OH-terminated α-cristobalite SiO2(101) with 4.9 single Si-OH groups per nm², band of the Si-O stretch of OH bonded to Si (mixed with the bend of OH bonded to Hf and Si; bend of OH bonded to Si; the higher in wavenumber of 2 such; one mode per cell) at the reacting site after the step Hf-O-H* + SiH3(NiPr2) → Hf-O-SiH3* + HNiPr2 (earlier: HfCl4 binds at O-H and loses Cl as HCl, then H2O replaces the grafted group's Cl with OH, releasing HCl (three times)), computational cell 1.6 nm² in area by rev-vdW-DF2 (remark: the product may have lower forms) => bond length averaged over the stretching bonds 1.629 angstrom
Si(100)-(2×1), with one OH and one H on each dimer, and every OH on the same side of the row, band of the Si-O stretch of OH bonded to Hf and Si (one mode per cell) at the reacting site before the step O-H* + O-HfCl3* → (O)2HfCl2* + HCl (earlier: HfCl4 binds at O-H and loses Cl as HCl), 1.2 nm² cell by r2SCAN+rVV10 => bond length averaged over the stretching bonds 1.721 angstrom, Cartesian IFC between the bonded atoms in the bond direction 16.1 eV/Å²
hydroxylated hexagonal La2O3(0001), with 10.0 OH per nm², band of the O-H stretch of weakly hydrogen-bonded OH bonded to three La (the higher in wavenumber of 2 such; one mode per cell) at the reacting site before the step O-HfCl3* + H2O → O-HfCl2(OH)* + HCl (earlier: HfCl4 binds at O-H and loses Cl as HCl), 1.2 nm² cell by rev-vdW-DF2 (remark: one of several forms of this termination) => bond length averaged over the stretching bonds 0.977 angstrom
Ru(0001) (clean), band of the Si-C stretch of CH3 bonded to Si (one mode per cell) at the reacting site before the step SiMe3* → SiMe2* + Me* (earlier: SiMe3(NMe2) dissociates at its bond to NMe2), computational cell 1.0 nm² in area by r2SCAN+rVV10 => bond length averaged over the stretching bonds 1.893 angstrom, Cartesian IFC between the bonded atoms in the bond direction 12.1 eV/Å²
Mo(110) (clean), band of the Si-H stretch of SiH bonded to four Mo (one mode per cell) at the reacting site after the step SiH2* → SiH* + H* (earlier: SiH4 dissociates at its bond to H, then the fragment gives H to the face), computational cell 1.1 nm² in area by rev-vdW-DF2 (remark: the product may have lower forms) => bond length averaged over the stretching bonds 1.503 angstrom
β-Si3N4(0001) with 6.0 NH2 and 6.0 NH per nm², band of the antisymmetric Si-N stretch of N bonded to Hf and three Si (mixed with the Si-N stretch of NH bonded to Hf and Si; the lower in wavenumber of 2 such; one mode per cell) at the reacting site after the step N-Hf(NH2)(NMe2)2* + NH3 → N-Hf(NH2)2(NMe2)* + HNMe2 (earlier: Hf(NMe2)4 binds at N-H and loses NMe2 as HNMe2, then NH3 replaces the grafted group's NMe2 with NH2, releasing HNMe2), 1.5 nm² cell by rev-vdW-DF2 (remark: the product may have lower forms) => bond length averaged over the stretching bonds 1.766 angstrom
Ir(111), with a quarter layer of O in fcc hollows (2×2), band of the C-C stretch of CH bonded to two C and Pt (mixed with the bend of CH bonded to two C and Pt; the higher in wavenumber of 2 such; one mode per cell) at the reacting site after the step Pt(MeCp)Me3 → C9H15Pt* + H* (Pt(MeCp)Me3 dissociates at a C-H bond of the ring's methyl), 1.0 nm² cell by r2SCAN+rVV10 (remark: the product may have lower forms) => bond length averaged over the stretching bonds 1.401 angstrom, Cartesian IFC between the bonded atoms in the bond direction 31.5 eV/Å², band composition (share of the assigned motion) 55 %
α-Al2O3(0001) (hydroxylated, bridging OH: 15.3 nm⁻²), band of the O-H stretch of weakly hydrogen-bonded OH bonded to two Al (one mode per cell) at the reacting site after the step O-SiMe3* + TiCl4 → O-TiCl3* + SiMe3Cl (earlier: SiMe3(NMe2) binds at O-H and loses NMe2 as HNMe2), computational cell 1.4 nm² in area by PBEsol (remark: the product may have lower forms) => bond length averaged over the stretching bonds 0.986 angstrom
amorphous InGaZnO4 with 6.9 OH/nm², band of the Ga-O stretch of OH bonded to Ga (one mode per cell) at the reacting site before the step O-H* + O-SiH2(NHtBu)* → (O)2SiH2* + tBuNH2 (earlier: SiH2(NHtBu)2 binds at O-H and loses NHtBu as tBuNH2), computational cell 1.2 nm² in area by rev-vdW-DF2 (remark: one small patch, and a learned potential made the glass) => bond length averaged over the stretching bonds 1.838 angstrom
AlN(10-10) with all Al on-top sites singly occupied by OH and all N on-top sites by H, band of the N-H stretch of weakly hydrogen-bonded NH bonded to three Al (2 modes per cell) at the reacting site before the step O-H* + MoO2Cl2 → O-MoO2Cl* + HCl, computational cell 0.9 nm² in area by r2SCAN+rVV10 => bond length averaged over the stretching bonds 1.028 angstrom, Cartesian IFC between the bonded atoms in the bond direction 36.9 eV/Å², H-bond length d(H···O) 2.23 angstrom
pristine β-Ga2O3(010), band of the Mo-O stretch of O bonded to two Ga and Mo (mixed with the Ga-O stretch of O bonded to two Ga and Mo; skeletal bend at Ga bonded to five O; one mode per cell) at the reacting site after the step MoO2Cl2 → MoO2Cl* + Cl*, computational cell 1.4 nm² in area by r2SCAN+rVV10 (remark: other bonds also changed, which the equation doesn't show; the product may have lower forms) => bond length averaged over the stretching bonds 1.942 angstrom, Cartesian IFC between the bonded atoms in the bond direction 12.3 eV/Å², band composition (share of the assigned motion) 43 %
hydroxylated (-111) surface of monoclinic HfO2 with 2.3 terminal OH/nm² and 2.3 bridging OH/nm², band of the symmetric N-C stretch of CH3 bonded to N (one mode per cell) at the reacting site after the step O-H* + SiMe2(NMe2)2 → O-SiMe2(NMe2)* + HNMe2, computational cell 1.3 nm² in area by PBEsol (remark: the product may have lower forms) => bond length averaged over the stretching bonds 1.480 angstrom